DFT results

Task: estimate the r²SCAN ΔSCF on r²SCAN+rVV10 geometries result for a Cl atom (bonded to Si; one of 2 alike) of intact adsorbed SiCl2 on amorphous Al2O3 with 7.2 OH per nm² (coverage 0.90 per nm²) (remark: not checked against measurements; one small patch, and a learned potential made the glass; the surface is metastable, as it has a lower form; at best metastable, as a reacted form is lower; a bond of the surface opens).
Answer: Cl 2p3/2 CLS vs. Si-bonded Cl in gas-phase SiCl2 -2.26 eV, initial-state Cl 2p3/2 chemical shift referenced to Si-bonded Cl in the free SiCl2 molecule -1.42 eV and core-hole screening part of the Cl 2p3/2 CLS relative to Cl bonded to Si in an isolated SiCl2 molecule -0.84 eV

Task: estimate the PBEsol ΔSCF on r²SCAN+rVV10 geometries result for a Cl atom (bonded to Si; accepting 2 H bonds from O) of intact adsorbed SiH2Cl2 on amorphous InGaZnO4 with 6.9 OH per nm² (coverage 0.86 per nm²) (remark: not checked against measurements; one small patch, and a learned potential made the glass; the surface is metastable, as it has a lower form; at best metastable, as a reacted form is lower).
Answer: Cl 2p3/2 CLS vs. Si-bonded Cl in gas-phase SiH2Cl2 -2.98 eV